DLPNO-CCSD(T)/CBS//B3LYP-D4 plus ωB97M-V/SMD solvation predicts that the cleavage of the Si–O bond by HF in water for the Si(OH)3-OSi(OH)3 cluster model of SiO2 (1 further explicit water, etchant at 1 M, a competing associative pathway, the lowest found being a different one) (remark: this method missed its lab check) has a Gibbs energy barrier at 25 °C (largest rise from the reactants or any minimum reached first) of 82.1 kJ/mol.

r²SCAN ΔSCF on r²SCAN+rVV10 geometries gives a Co atom (bonded to 5 C; one of 2 alike) of intact adsorbed dicobalt hexacarbonyl tert-butylacetylene on distorted, bare (100) slab of cubic TaN (θ = 0.65 nm⁻²) (remark: its lab check passed, but had no case like this; the thin slab distorts; the surface is metastable, as it has a lower form; a lower magnetic state wasn't used; partly dissociated, with a bond stretched by over 18%; the slab is probably too thin, so it may be 0.4 eV off; its calibration, in a metal, may not carry over; less sure for a transition metal in a compound) a core-level Co 2p3/2 binding energy (from the Fermi level, calibrated to one measured line) of 779.98 eV.

ωB97M-V//ωB97X-D3(BJ) predicts that the gas-phase ion-pair formation e⁻ + Rh(NMe2)2 → Rh(NMe2)⁻ + NMe2⁺ (rearranged) + e⁻ (remark: not checked against measurements; spin-contaminated) has a thermochemical threshold energy at 0 K of 7.65 eV.

LAK on r²SCAN geometries predicts that an O atom (bonded to 1 In and 2 Ga; 2.73 Å from the defect) at an O vacancy (charge +2; the missing O was bonded to 2 In and 2 Ga; nearest metals Ga at 2.3 Å, Ga at 2.3 Å, In at 2.4 Å, In at 2.4 Å and In at 3.6 Å) in amorphous In-Ga oxide (In:Ga = 2:1) (remark: such values missed their lab check; a learned potential made the glass) has a quadrupole coupling C_Q of ¹⁷O of 4.11 MHz.